Relaxed structures from a DFT study of Ca on Al's site in Ga3AlAs4 (P-43m)

They can include metastable forms and reference structures, such as a clean host or a free molecule. Learned potentials proposed many of the starting structures, and made any amorphous part.

A periodic cell (Al5As24CaGa18, charge -1), relaxed in r2SCAN:
48
Lattice="-5.6712 -5.6712 5.6712 -5.6712 5.6712 5.6712 -5.6712 0 -11.3425" pbc="T T T"
As -9.947 -1.418 -7.064
As -7.054 1.374 -7.13
Ca -11.348 -5.633 -5.651
Al -5.642 0.01 -5.705
Ga -8.467 2.773 -5.713
Ga -8.459 -2.78 -5.64
As -9.93 1.42 -4.257
As -7.037 -1.36 -4.249
As -9.753 -4.074 -4.081
Ga -2.87 0.027 -2.883
Ga -11.316 -2.781 -2.797
Ga -5.665 -2.818 -2.826
Ga -14.154 -0.051 -2.844
Ga -8.513 0.015 -2.844
Ga -11.376 2.767 -2.779
As -7.064 -4.231 -1.374
As -9.931 -1.354 -1.373
As -4.235 -1.422 -1.423
As -12.781 1.372 -1.358
As -7.086 1.435 -1.437
As -9.919 4.24 -1.427
Al -5.664 0.01 -0.058
Ga -8.506 -2.804 -0.002
Ga -8.511 2.835 -0.005
Al -11.353 0.009 0.058
As -9.947 -4.228 1.374
As -12.781 -1.425 1.417
As -7.085 -1.353 1.372
As -9.929 1.434 1.434
As -4.236 1.373 1.357
As -7.1 4.236 1.42
Ga -11.351 -2.818 2.821
Ga -5.697 -2.781 2.791
Ga -2.865 -0.053 2.842
Ga -8.505 0.014 2.841
Ga -5.64 2.773 2.776
Ga -14.14 0.028 2.878
As -7.248 -4.084 4.081
As -4.135 4.081 4.121
As -9.974 -1.366 4.249
As -7.084 1.418 4.251
Ga -8.55 -2.788 5.635
Al -11.371 0.005 5.705
Al -5.673 0.001 5.671
Ga -8.555 2.767 5.699
As -7.068 -1.418 7.062
As -9.961 1.373 7.126
As -7.228 4.061 7.228

A periodic cell (Al5As24CaGa18, charge +1, atomic moments summing to 1.1 μB), relaxed in r2SCAN:
48
Lattice="-5.6712 -5.6712 5.6712 -5.6712 5.6712 5.6712 -5.6712 0 -11.3425" pbc="T T T"
As -7.107 1.365 -7.101
Ga -8.415 -2.795 -5.71
Al -5.66 -0.012 -5.709
Ga -8.52 2.8 -5.698
As -9.929 1.4 -4.258
As -4.286 1.422 -4.297
As -7.041 -1.396 -4.237
As -9.572 -3.966 -3.893
Ga -2.917 -0.106 -2.929
Ga -8.516 -0.006 -2.854
Ga -14.166 -0.073 -2.825
Ga -11.368 2.805 -2.849
Ga -5.687 2.821 -2.847
Ga -11.387 -2.795 -2.746
As -7.065 -4.248 -1.37
As -4.254 -1.452 -1.4
As -9.922 -1.375 -1.377
As -12.752 1.371 -1.419
As -7.095 1.403 -1.438
As -9.935 4.199 -1.408
Ga -8.512 -2.828 0
Al -11.353 0.011 0.045
Al -5.666 0.01 -0.044
Ga -8.508 2.792 -0.001
As -12.764 -1.452 1.4
As -7.1 -1.376 1.38
As -9.923 1.406 1.438
As -4.26 1.366 1.417
As -7.079 4.199 1.409
Ga -5.627 -2.794 2.744
Ga -2.841 -0.08 2.817
Ga -5.649 2.799 2.844
Ga -14.101 -0.104 2.927
Ga -8.506 -0.003 2.855
Ga -11.332 2.817 2.85
As -7.451 -3.96 3.887
As -9.98 -1.39 4.242
As -4.221 4.189 4.221
As -4.275 -1.444 4.274
As -7.084 1.398 4.257
Ca -5.662 -5.217 5.651
Ga -8.604 -2.792 5.707
Al -11.358 -0.007 5.712
Al -5.67 -0.002 5.67
Ga -8.492 2.803 5.695
As -7.065 -1.447 7.062
As -9.906 1.37 7.099
As -7.109 4.198 7.105

A periodic cell (Al5As24CaGa18, atomic moments summing to 0.5 μB), relaxed in r2SCAN with forces of up to 0.13 eV/Å left:
48
Lattice="-5.6712 -5.6712 5.6712 -5.6712 5.6712 5.6712 -5.6712 0 -11.3425" pbc="T T T"
As -7.052 1.363 -7.119
Al -5.63 0.006 -5.674
Ga -8.487 -2.754 -5.633
Ga -8.437 2.734 -5.634
As -7.055 -1.354 -4.241
As -9.958 1.421 -4.239
As -9.79 -4.044 -4.054
Ga -11.357 -2.762 -2.77
Ga -5.686 -2.817 -2.825
Ga -8.525 0.015 -2.83
Ga -2.87 0.043 -2.841
Ga -11.411 2.831 -2.814
Ga -5.696 2.845 -2.838
As -7.068 -4.233 -1.369
As -9.941 -1.351 -1.363
As -4.25 -1.426 -1.428
As -12.796 1.415 -1.368
As -7.106 1.435 -1.425
As -9.934 4.246 -1.427
Ca -16.623 -0.099 -0.151
Al -5.687 -0.017 -0.059
Ga -8.519 -2.81 0.004
Al -11.363 0.03 0.042
Ga -8.533 2.835 -0.004
As -4.247 1.362 1.34
As -9.942 -4.22 1.402
As -12.79 -1.395 1.428
As -7.11 -1.369 1.39
As -9.948 1.441 1.437
As -7.13 4.267 1.406
Ga -5.761 2.727 2.715
Ga -5.743 -2.796 2.825
Ga -8.536 0.007 2.832
Ga -2.844 -0.043 2.807
Ga -14.163 0.037 2.895
As -3.912 3.839 3.849
As -7.158 -4.192 4.192
As -9.963 -1.394 4.248
As -4.264 -1.416 4.244
As -7.12 1.41 4.258
Ga -8.531 -2.82 5.627
Al -5.652 0.014 5.635
Al -11.351 -0.004 5.694
Ga -8.537 2.825 5.707
As -7.056 -1.42 7.036
As -9.975 1.421 7.109
As -7.132 4.195 7.111
Ga -8.447 0.042 8.426

A periodic cell (Al5As24CaGa18, charge +1, atomic moments summing to 1.1 μB), relaxed in r2SCAN:
48
Lattice="-5.6712 -5.6712 5.6712 -5.6712 5.6712 5.6712 -5.6712 0 -11.3425" pbc="T T T"
As -7.123 1.353 -7.122
Ga -8.426 -2.82 -5.733
Al -5.678 -0.031 -5.73
Ga -8.55 2.791 -5.723
As -7.051 -1.419 -4.262
As -9.936 1.366 -4.276
As -4.29 1.392 -4.319
As -9.598 -4.005 -3.951
Ga -2.917 -0.124 -2.944
Ga -8.515 -0.034 -2.869
Ga -5.692 2.785 -2.866
Ga -11.385 -2.818 -2.771
Ga -11.365 2.734 -2.833
As -4.265 -1.478 -1.425
As -9.923 -1.408 -1.398
As -12.769 1.321 -1.414
As -7.1 1.378 -1.448
As -9.953 4.179 -1.431
Al -5.67 -0.016 -0.054
Ga -8.515 -2.867 -0.027
Al -11.36 -0.037 0.037
Ga -8.523 2.772 -0.024
As -12.775 -1.491 1.388
As -7.104 -1.413 1.353
As -9.931 1.375 1.411
As -4.266 1.354 1.404
As -7.098 4.167 1.391
Ga -5.629 -2.823 2.727
Ga -2.879 -0.094 2.83
Ga -8.51 -0.039 2.821
Ga -11.342 2.79 2.816
Ga -5.654 2.793 2.841
Ga -14.125 -0.128 2.888
As -7.424 -3.999 3.881
As -9.989 -1.416 4.213
As -7.1 1.37 4.233
As -4.279 4.213 4.247
As -4.305 -1.469 4.275
As -12.749 1.393 4.261
Ga -8.611 -2.813 5.671
Al -11.389 -0.049 5.679
Al -5.705 -0.027 5.67
Ga -8.538 2.743 5.664
Ca -5.828 -5.311 5.785
As -7.096 -1.472 7.061
As -9.944 1.319 7.075
As -7.204 4.068 7.176
Ga -8.53 -0.1 8.515

A periodic cell (Al5As24CaGa18, charge +1, atomic moments summing to 1.1 μB), relaxed in r2SCAN with forces of up to 0.12 eV/Å left:
48
Lattice="-5.6712 -5.6712 5.6712 -5.6712 5.6712 5.6712 -5.6712 0 -11.3425" pbc="T T T"
Ca -5.997 0.067 -10.989
As -7.09 1.418 -7.125
Ga -8.456 -2.778 -5.716
Al -5.676 0.017 -5.709
Ga -8.539 2.844 -5.737
As -7.066 -1.373 -4.265
As -9.926 1.408 -4.289
As -9.713 -4.021 -4.067
Ga -5.679 -2.822 -2.853
Ga -8.513 0.016 -2.861
Ga -2.873 0.008 -2.909
Ga -5.687 2.836 -2.863
Ga -11.372 -2.753 -2.812
Ga -11.289 2.727 -2.764
As -7.088 -4.216 -1.412
As -9.928 -1.36 -1.408
As -4.267 -1.395 -1.446
As -12.789 1.354 -1.387
As -7.098 1.431 -1.444
As -9.933 4.258 -1.429
Ga -8.521 -2.807 -0.024
Al -11.361 -0.011 0.048
Al -5.685 0.023 -0.042
Ga -8.525 2.819 -0.021
As -9.957 -4.225 1.358
As -12.784 -1.445 1.399
As -7.109 -1.365 1.364
As -9.945 1.432 1.408
As -4.266 1.426 1.375
As -7.12 4.233 1.4
Ga -5.683 -2.785 2.762
Ga -14.138 -0.021 2.849
Ga -8.521 0.014 2.814
Ga -5.655 2.852 2.826
Ga -2.936 0.034 2.882
As -7.249 -4.079 4.061
As -9.985 -1.365 4.212
As -7.093 1.415 4.222
As -4.326 -1.419 4.284
As -4.308 4.256 4.274
Ga -8.576 -2.774 5.617
Ga -8.612 2.736 5.59
Al -11.413 -0.016 5.659
Al -5.733 0.012 5.695
As -7.144 -1.409 7.079
As -9.995 1.365 7.086
As -7.47 3.845 7.438
Ga -8.571 -0.044 8.529

A periodic cell (Al5As24CaGa18, atomic moments summing to 0.5 μB), relaxed in r2SCAN with forces of up to 0.15 eV/Å left:
48
Lattice="-5.6712 -5.6712 5.6712 -5.6712 5.6712 5.6712 -5.6712 0 -11.3425" pbc="T T T"
Ca -5.95 -0.158 -11.038
Ga -8.587 0.041 -8.392
As -7.032 1.405 -7.083
As -9.877 4.173 -7.098
As -9.965 -1.439 -7.005
Al -5.646 -0.003 -5.656
Ga -8.467 2.817 -5.685
Ga -8.465 -2.813 -5.608
Al -11.365 -0.001 -5.603
As -12.758 -1.433 -4.221
As -7.043 -1.389 -4.221
As -9.89 1.402 -4.239
As -9.814 -4.154 -4.133
As -13.149 3.809 -3.805
Ga -2.841 0.032 -2.854
Ga -11.279 -2.788 -2.79
Ga -5.654 -2.831 -2.803
Ga -14.169 -0.053 -2.785
Ga -8.482 0.001 -2.801
Ga -11.253 2.719 -2.698
As -7.057 -4.234 -1.361
As -9.903 -1.374 -1.353
As -4.234 -1.402 -1.401
As -7.065 1.426 -1.4
As -9.885 4.261 -1.383
As -12.764 1.358 -1.318
Ga -8.489 -2.818 0.026
Al -5.662 0.005 0.003
Ga -8.488 2.82 0.029
Al -11.324 -0.018 0.092
As -9.93 -4.236 1.408
As -7.074 -1.38 1.418
As -4.226 1.404 1.395
As -12.759 -1.433 1.457
As -9.912 1.428 1.461
As -7.087 4.234 1.452
Ga -5.687 -2.811 2.831
Ga -5.617 2.815 2.835
Ga -11.328 -2.829 2.857
Ga -14.13 0.039 2.878
Ga -8.493 0.005 2.862
As -7.169 -4.152 4.164
As -9.946 -1.378 4.272
As -7.059 1.409 4.273
Ga -8.513 -2.797 5.642
Ga -8.591 2.725 5.648
Al -11.371 -0.018 5.71
As -9.966 1.351 7.154

A periodic cell (Al11As48CaGa36, atomic moments summing to 0.6 μB), relaxed in r2SCAN:
96
Lattice="5.6712 11.3425 5.6712 5.6712 5.6712 -11.3425 -5.6712 11.3425 -5.6712" pbc="T T T"
As 1.527 18.574 -15.464
Ga 2.865 17.059 -14.14
As 1.426 15.594 -12.776
As 4.255 24.094 -12.752
Al 0.051 11.339 -11.371
Ga 2.85 14.178 -11.358
Al 0.011 17 -11.355
Ga 2.852 19.849 -11.342
As 4.265 9.918 -9.935
As 1.436 12.757 -9.942
As -1.411 15.588 -9.937
As 4.271 15.586 -9.934
As 1.425 18.424 -9.943
As 4.272 21.268 -9.928
Ga -2.754 11.378 -8.599
Ga 0.039 8.488 -8.529
Ga 5.685 8.547 -8.464
Ga 2.853 11.336 -8.523
Ga -0.001 14.154 -8.528
Ga 5.69 14.17 -8.507
Ga 2.852 17.008 -8.53
Ga 0.006 19.833 -8.519
Ga 5.694 19.838 -8.52
Ga 2.849 22.677 -8.509
Ga 5.638 25.505 -8.49
As 4.265 7.08 -7.094
As 1.432 9.919 -7.104
As 7.1 9.957 -7.054
As 4.267 12.749 -7.097
As -1.414 12.763 -7.076
As 1.436 15.571 -7.134
As 7.109 15.59 -7.098
As 4.278 18.415 -7.107
As 1.426 21.255 -7.103
As 7.104 21.265 -7.11
As 4.265 24.066 -7.066
Al 0.041 5.639 -5.665
Ga -2.737 8.411 -5.66
Ga 2.84 8.486 -5.68
Al 0.009 11.323 -5.686
Al 5.66 11.335 -5.653
Ga 2.838 14.161 -5.689
Al 0.027 16.983 -5.727
Al 5.69 16.998 -5.681
Ga 2.862 19.843 -5.701
Ga 8.523 19.846 -5.701
Ga 2.847 25.502 -5.676
Ga -2.806 14.219 -5.626
Ga 8.484 14.156 -5.636
As 1.426 7.079 -4.255
As -1.418 9.936 -4.254
As 4.247 9.907 -4.258
As 1.418 12.749 -4.269
As -1.365 15.635 -4.256
As 4.267 15.573 -4.276
As 1.46 18.37 -4.335
As 7.114 18.415 -4.279
As 4.322 21.246 -4.31
As 7.066 12.729 -4.244
As 9.837 15.514 -4.176
Ga 2.859 16.985 -2.853
Ga -0.035 19.745 -2.941
Ga 2.841 5.65 -2.838
Ga -2.821 5.667 -2.848
Ga 0.002 8.495 -2.846
Ga 2.839 11.33 -2.843
Ga 0.016 14.175 -2.842
Ga 5.677 14.169 -2.832
Ga -2.83 17.01 -2.837
Ga 8.501 16.992 -2.821
As 1.787 20.882 -1.815
As 4.337 18.362 -1.452
As 1.423 4.24 -1.425
As -1.406 7.078 -1.424
As 4.264 7.074 -1.431
As 1.422 9.912 -1.431
As 4.262 12.743 -1.422
As -1.366 12.763 -1.387
As 1.437 15.591 -1.427
As 7.093 15.572 -1.407
Ca 0.307 22.474 -0.133
Al 0.011 5.655 -0.008
Ga 2.841 8.489 -0.015
Al 0.025 11.325 0.001
Al 5.683 11.321 -0.012
Ga 2.852 14.167 -0.006
Al 0.019 17.002 -0.012
As 1.423 7.078 1.406
As 4.247 9.924 1.401
As 1.42 12.751 1.39
As 7.076 12.762 1.402
As 4.259 15.611 1.39
As 1.415 18.429 1.413
Ga 2.839 11.377 2.833
Ga 5.632 14.187 2.827
As 4.223 12.8 4.205

A periodic cell (Al11As48CaGa36, charge -1), relaxed in r2SCAN:
96
Lattice="5.6712 11.3425 5.6712 5.6712 5.6712 -11.3425 -5.6712 11.3425 -5.6712" pbc="T T T"
Ca 0.009 16.991 -16.989
As 1.57 18.583 -15.434
Ga 2.844 22.685 -14.162
Ga 2.87 17.03 -14.138
As 4.246 12.737 -12.755
As 1.407 15.584 -12.766
As 4.283 18.429 -12.723
As 4.257 24.106 -12.75
Al 0.008 11.333 -11.336
Al 5.668 11.32 -11.34
Ga 2.826 14.166 -11.348
Al -0.008 16.993 -11.343
Al 5.666 16.992 -11.339
Ga 2.835 19.848 -11.33
Al 5.669 22.684 -11.337
As 7.053 18.415 -9.952
As 4.253 9.902 -9.926
As 1.424 12.742 -9.921
As 7.083 12.74 -9.921
As -1.427 15.577 -9.924
As 4.254 15.571 -9.926
As 1.411 18.415 -9.927
As 4.255 21.267 -9.915
As 7.081 24.104 -9.924
Ga 5.7 8.54 -8.455
Ga 2.838 11.314 -8.506
Ga -0.013 14.146 -8.511
Ga 5.678 14.165 -8.494
Ga 2.839 16.995 -8.513
Ga 8.474 17.028 -8.533
Ga -0.007 19.835 -8.505
Ga 5.671 19.839 -8.506
Ga 2.824 22.667 -8.491
Ga 8.492 22.678 -8.516
Ga 5.629 25.461 -8.461
As 9.785 18.553 -7.219
As 4.254 7.067 -7.094
As 1.407 9.907 -7.086
As -1.432 12.741 -7.084
As 4.245 12.744 -7.086
As 1.418 15.565 -7.11
As 7.096 15.582 -7.079
As 4.257 18.413 -7.092
As 1.407 21.249 -7.077
As 7.055 21.296 -7.097
As 7.086 9.964 -7.034
As 4.235 24.051 -7.035
Al -0.004 5.663 -5.657
Ga 2.824 8.473 -5.678
Al -0.012 11.325 -5.67
Ga 2.831 14.165 -5.669
Al 0.026 16.998 -5.704
Al 5.678 16.999 -5.67
Ga 2.849 19.84 -5.672
Ga 8.468 19.869 -5.704
Al 5.629 11.326 -5.639
Ga 8.457 14.117 -5.628
Ga -2.792 14.21 -5.633
As -1.429 9.911 -4.254
As 1.407 12.745 -4.252
As 4.261 15.578 -4.255
As 1.438 18.38 -4.303
As 7.102 18.407 -4.256
As 4.302 21.246 -4.285
As 1.411 7.074 -4.241
As 4.223 9.893 -4.246
As 7.03 12.708 -4.226
As -1.371 15.635 -4.248
As 9.766 15.426 -4.098
Ga 0.036 19.789 -2.877
Ga 2.869 22.629 -2.869
Ga 2.826 5.647 -2.826
Ga -0.014 8.492 -2.832
Ga 2.819 11.325 -2.825
Ga 0.005 14.177 -2.827
Ga 5.663 14.165 -2.812
Ga 2.845 16.996 -2.84
Ga 8.463 16.957 -2.79
Ga 5.68 19.823 -2.849
As 1.562 21.099 -1.563
As 1.411 4.229 -1.411
As 4.249 7.072 -1.416
As 1.409 9.9 -1.408
As 4.241 12.74 -1.405
As 1.42 15.595 -1.409
As 7.048 15.574 -1.359
As 4.299 18.383 -1.43
Ga 2.84 8.492 0.015
Al 5.666 11.328 0.014
Ga 8.486 14.149 0.017
Ga 2.828 14.166 0.009
Ga 2.874 19.791 -0.033
As 4.256 9.91 1.431
As 7.078 12.738 1.44
As 4.238 15.624 1.391
Ga 5.63 14.197 2.806

A periodic cell (Al5As24CaGa18, net moment 1 μB), relaxed in HSE06 with forces of up to 0.12 eV/Å left:
48
Lattice="-5.6712 -5.6712 5.6712 -5.6712 5.6712 5.6712 -5.6712 0 -11.3425" pbc="T T T"
As -7.057 1.369 -7.132
Al -5.638 0.009 -5.684
Ga -8.487 -2.759 -5.628
Ga -8.433 2.73 -5.624
As -7.05 -1.354 -4.245
As -9.966 1.426 -4.231
As -9.806 -4.075 -4.088
Ga -11.34 -2.767 -2.784
Ga -5.684 -2.814 -2.821
Ga -8.522 0.013 -2.834
Ga -2.866 0.052 -2.843
Ga -11.424 2.832 -2.809
Ga -5.689 2.847 -2.839
As -7.071 -4.228 -1.365
As -9.938 -1.353 -1.366
As -4.242 -1.418 -1.428
As -7.103 1.436 -1.431
As -9.94 4.245 -1.432
As -12.782 1.405 -1.347
Ca -16.667 -0.113 -0.166
Al -5.68 -0.004 -0.061
Ga -8.517 -2.805 0.011
Ga -8.53 2.836 -0.008
Al -11.353 0.019 0.056
As -4.237 1.367 1.349
As -9.948 -4.226 1.394
As -12.793 -1.394 1.439
As -7.095 -1.36 1.383
As -9.942 1.444 1.44
As -7.133 4.264 1.413
Ga -5.764 2.722 2.72
Ga -5.738 -2.796 2.821
Ga -2.847 -0.053 2.812
Ga -8.53 0.002 2.831
Ga -14.168 0.048 2.898
As -3.897 3.84 3.844
As -7.147 -4.193 4.192
As -9.967 -1.385 4.254
As -4.274 -1.417 4.256
As -7.127 1.411 4.268
Ga -8.53 -2.823 5.619
Al -5.659 0.016 5.644
Al -11.363 -0.003 5.696
Ga -8.541 2.83 5.712
As -7.061 -1.426 7.036
As -9.979 1.412 7.105
As -7.129 4.201 7.105
Ga -8.431 0.058 8.425

A periodic cell (Al5As24CaGa18, charge -1), relaxed in HSE06:
48
Lattice="-5.6712 -5.6712 5.6712 -5.6712 5.6712 5.6712 -5.6712 0 -11.3425" pbc="T T T"
As -7.055 1.37 -7.129
Ca -11.349 -5.63 -5.655
Al -5.636 0.006 -5.715
Ga -8.469 2.777 -5.716
Ga -8.457 -2.783 -5.643
As -7.032 -1.358 -4.259
As -9.926 1.421 -4.255
As -9.762 -4.078 -4.09
Ga -2.872 0.033 -2.882
Ga -11.314 -2.78 -2.79
Ga -5.67 -2.819 -2.827
Ga -14.146 -0.049 -2.85
Ga -8.512 0.006 -2.846
Ga -11.381 2.771 -2.787
As -7.062 -4.231 -1.369
As -4.228 -1.429 -1.427
As -9.935 -1.347 -1.365
As -12.772 1.366 -1.355
As -7.09 1.433 -1.442
As -9.914 4.232 -1.436
Al -5.659 0.01 -0.071
Ga -8.507 -2.8 -0.002
Ga -8.509 2.833 -0.003
Al -11.356 0.006 0.072
As -9.95 -4.23 1.367
As -12.788 -1.43 1.426
As -7.079 -1.348 1.36
As -9.925 1.433 1.439
As -4.238 1.37 1.354
As -7.104 4.231 1.433
Ga -11.347 -2.82 2.823
Ga -5.698 -2.78 2.786
Ga -2.875 -0.053 2.85
Ga -8.502 0.005 2.84
Ga -5.635 2.775 2.784
Ga -14.142 0.034 2.88
As -7.24 -4.087 4.087
As -4.136 4.098 4.125
As -9.98 -1.36 4.253
As -4.287 -1.422 4.288
As -7.089 1.421 4.25
Ga -8.552 -2.787 5.631
Al -11.38 0 5.712
Al -5.676 0.008 5.673
Ga -8.552 2.771 5.708
As -7.062 -1.425 7.057
As -9.964 1.367 7.124
As -7.223 4.082 7.224

A periodic cell (Al5As24CaGa18, net moment 1 μB), relaxed in HSE06:
48
Lattice="-5.6712 -5.6712 5.6712 -5.6712 5.6712 5.6712 -5.6712 0 -11.3425" pbc="T T T"
As -7.096 1.352 -7.128
Ga -8.418 -2.743 -5.749
Al -5.634 0.021 -5.711
Ga -8.52 2.789 -5.743
Ca -11.15 -5.441 -5.442
As -7.039 -1.361 -4.261
As -9.942 1.416 -4.273
As -9.52 -3.842 -3.847
Ga -8.522 0.019 -2.861
Ga -2.854 0.007 -2.869
Ga -5.679 2.831 -2.854
Ga -5.66 -2.823 -2.839
Ga -11.427 -2.741 -2.758
Ga -11.407 2.78 -2.838
As -7.063 -4.228 -1.382
As -9.931 -1.356 -1.382
As -4.243 -1.428 -1.43
As -12.778 1.348 -1.404
As -7.096 1.42 -1.444
As -9.953 4.21 -1.434
Al -5.667 0.003 -0.056
Ga -8.513 -2.811 0.002
Ga -8.512 2.82 -0.012
Al -11.36 0.014 0.055
As -9.936 -4.243 1.382
As -12.78 -1.457 1.386
As -7.09 -1.369 1.368
As -9.928 1.423 1.425
As -4.256 1.385 1.365
As -7.11 4.227 1.414
Ga -5.73 -2.826 2.785
Ga -2.885 -0.069 2.805
Ga -8.513 -0.007 2.833
Ga -5.666 2.788 2.794
Ga -14.1 -0.078 2.914
As -7.179 -4.186 4.145
As -9.977 -1.386 4.237
As -7.103 1.41 4.24
As -4.224 4.157 4.171
As -4.313 -1.427 4.253
Ga -8.554 -2.835 5.597
Al -11.368 -0.019 5.698
Al -5.689 0.006 5.662
Ga -8.544 2.783 5.681
As -7.104 -1.427 7.028
As -9.965 1.379 7.098
As -7.184 4.136 7.141
Ga -8.527 -0.066 8.482

A periodic cell (Al5As24CaGa18, charge +1), relaxed in HSE06:
48
Lattice="-5.6712 -5.6712 5.6712 -5.6712 5.6712 5.6712 -5.6712 0 -11.3425" pbc="T T T"
As -9.951 -1.442 -7.058
As -7.11 1.356 -7.096
Ga -8.406 -2.796 -5.722
Al -5.657 -0.013 -5.707
Ga -8.521 2.808 -5.704
As -9.929 1.407 -4.263
As -4.284 1.419 -4.294
As -7.048 -1.391 -4.241
As -12.769 4.212 -4.24
As -9.57 -3.954 -3.891
Ga -2.923 -0.108 -2.924
Ga -8.519 0 -2.852
Ga -14.167 -0.084 -2.828
Ga -11.37 2.806 -2.849
Ga -5.683 2.818 -2.84
Ga -11.399 -2.793 -2.74
As -4.256 -1.462 -1.398
As -9.921 -1.38 -1.377
As -12.748 1.358 -1.422
As -7.097 1.403 -1.433
As -9.937 4.202 -1.412
Ga -8.51 -2.837 -0.002
Al -11.349 0.006 0.049
Al -5.667 0.004 -0.047
Ga -8.509 2.799 -0.001
As -12.759 -1.459 1.401
As -7.097 -1.384 1.379
As -9.919 1.405 1.437
As -4.264 1.357 1.418
As -7.081 4.202 1.413
Ga -5.612 -2.793 2.739
Ga -2.844 -0.087 2.821
Ga -11.336 2.818 2.841
Ga -5.646 2.805 2.844
Ga -14.096 -0.106 2.924
Ga -8.498 -0.001 2.852
As -7.45 -3.95 3.885
As -9.976 -1.384 4.241
As -4.234 4.204 4.23
As -12.734 1.42 4.294
As -7.086 1.409 4.26
Ca -5.666 -5.22 5.657
Ga -8.615 -2.789 5.713
Al -11.364 -0.01 5.71
Al -5.673 0.005 5.67
Ga -8.489 2.81 5.706
As -7.062 -1.447 7.054
As -9.905 1.357 7.093

A periodic cell (Al5As24CaGa18, net moment 1 μB), relaxed in DD-RSH-CAM with forces of up to 0.10 eV/Å left:
48
Lattice="-5.6712 -5.6712 5.6712 -5.6712 5.6712 5.6712 -5.6712 0 -11.3425" pbc="T T T"
As -7.055 1.362 -7.128
Al -5.636 0.006 -5.684
Ga -8.486 -2.756 -5.632
Ga -8.434 2.73 -5.625
As -7.048 -1.352 -4.247
As -9.971 1.426 -4.233
As -9.801 -4.064 -4.078
Ga -11.35 -2.762 -2.779
Ga -5.684 -2.815 -2.822
Ga -8.524 0.014 -2.836
Ga -2.865 0.053 -2.841
Ga -11.428 2.831 -2.809
As -7.069 -4.231 -1.363
As -4.242 -1.418 -1.427
As -9.94 -1.35 -1.363
As -7.101 1.433 -1.429
As -9.943 4.243 -1.431
As -12.782 1.4 -1.343
Ca -16.649 -0.112 -0.167
Al -5.679 -0.006 -0.065
Ga -8.518 -2.806 0.011
Ga -8.53 2.836 -0.008
Al -11.355 0.019 0.057
As -4.241 1.362 1.344
As -9.951 -4.229 1.392
As -12.793 -1.393 1.436
As -7.093 -1.356 1.379
As -9.944 1.441 1.437
As -7.132 4.268 1.413
Ga -5.765 2.722 2.72
Ga -11.36 -2.823 2.832
Ga -5.741 -2.796 2.821
Ga -2.847 -0.053 2.809
Ga -8.53 0.002 2.832
Ga -14.167 0.044 2.9
As -3.896 3.838 3.841
As -7.142 -4.198 4.2
As -9.97 -1.383 4.257
As -4.278 -1.415 4.255
As -7.125 1.41 4.272
Ga -8.53 -2.822 5.621
Al -5.657 0.018 5.642
Al -11.364 -0.004 5.698
Ga -8.541 2.83 5.714
As -7.058 -1.421 7.029
As -9.984 1.41 7.104
As -7.123 4.209 7.098
Ga -8.432 0.057 8.424

A periodic cell (Al5As24CaGa18, charge -1), relaxed in DD-RSH-CAM:
48
Lattice="-5.6712 -5.6712 5.6712 -5.6712 5.6712 5.6712 -5.6712 0 -11.3425" pbc="T T T"
As -7.052 1.366 -7.129
Ca -11.349 -5.626 -5.654
Al -5.635 0.006 -5.717
Ga -8.467 2.775 -5.716
Ga -8.455 -2.78 -5.645
As -7.028 -1.354 -4.261
As -9.928 1.42 -4.257
As -9.759 -4.075 -4.088
Ga -2.874 0.031 -2.883
Ga -11.315 -2.778 -2.788
Ga -5.671 -2.819 -2.827
Ga -14.144 -0.049 -2.85
Ga -8.513 0.005 -2.847
Ga -11.38 2.768 -2.784
As -7.06 -4.234 -1.366
As -4.229 -1.428 -1.425
As -9.938 -1.343 -1.361
As -12.771 1.362 -1.35
As -7.089 1.431 -1.442
As -9.916 4.233 -1.435
Al -5.659 0.01 -0.074
Ga -8.507 -2.8 -0.003
Ga -8.509 2.831 -0.003
Al -11.356 0.006 0.075
As -4.239 1.366 1.35
As -9.952 -4.232 1.364
As -12.787 -1.43 1.424
As -7.076 -1.344 1.356
As -9.927 1.43 1.439
As -7.102 4.232 1.432
Ga -11.346 -2.821 2.823
Ga -5.696 -2.777 2.783
Ga -2.876 -0.052 2.85
Ga -8.501 0.004 2.84
Ga -5.635 2.773 2.782
Ga -14.14 0.032 2.881
As -7.241 -4.085 4.085
As -4.137 4.098 4.126
As -9.984 -1.357 4.256
As -4.29 -1.42 4.291
As -7.087 1.42 4.253
Ga -8.554 -2.785 5.633
Al -11.381 0 5.714
Al -5.676 0.01 5.673
Ga -8.554 2.769 5.706
As -7.059 -1.423 7.054
As -9.967 1.363 7.124
As -7.223 4.08 7.224

A periodic cell (Al5As24CaGa18, net moment 1 μB), relaxed in DD-RSH-CAM:
48
Lattice="-5.6712 -5.6712 5.6712 -5.6712 5.6712 5.6712 -5.6712 0 -11.3425" pbc="T T T"
As -7.094 1.347 -7.129
Ga -8.417 -2.742 -5.749
Al -5.632 0.022 -5.713
Ga -8.519 2.787 -5.745
Ca -11.142 -5.431 -5.432
As -7.034 -1.356 -4.264
As -9.944 1.415 -4.275
As -9.515 -3.836 -3.842
Ga -8.523 0.017 -2.863
Ga -2.855 0.005 -2.87
Ga -5.679 2.831 -2.855
Ga -5.662 -2.823 -2.84
Ga -11.427 -2.74 -2.757
Ga -11.408 2.778 -2.836
As -7.06 -4.231 -1.379
As -9.935 -1.351 -1.377
As -4.246 -1.427 -1.429
As -12.778 1.343 -1.401
As -7.094 1.417 -1.443
As -9.956 4.211 -1.434
Al -5.666 0.003 -0.058
Ga -8.513 -2.81 0
Ga -8.513 2.819 -0.013
Al -11.361 0.014 0.058
As -9.937 -4.245 1.379
As -12.78 -1.457 1.382
As -7.087 -1.365 1.364
As -9.93 1.421 1.424
As -4.258 1.382 1.362
As -7.11 4.228 1.411
Ga -5.73 -2.825 2.784
Ga -2.887 -0.071 2.805
Ga -8.512 -0.008 2.834
Ga -5.667 2.788 2.793
Ga -14.1 -0.079 2.914
As -7.176 -4.189 4.147
As -9.981 -1.383 4.239
As -7.1 1.407 4.243
As -4.228 4.16 4.174
As -4.318 -1.427 4.256
Ga -8.555 -2.835 5.597
Al -11.369 -0.02 5.7
Al -5.688 0.007 5.662
Ga -8.546 2.782 5.68
As -7.102 -1.426 7.024
As -9.968 1.376 7.097
As -7.182 4.138 7.138
Ga -8.526 -0.068 8.481
